Calculated properties

Task: estimate the r²SCAN result for Sr2SnRuO6 (I4/m).
Answer: atomic volume 12.9 Å3/atom